1. Sc2GaN3 (I4/mmm), biaxially strained by +1% in the (001) plane: PET-OMAD-S (machine-learned potential) V/N 10.8 Å^3/atom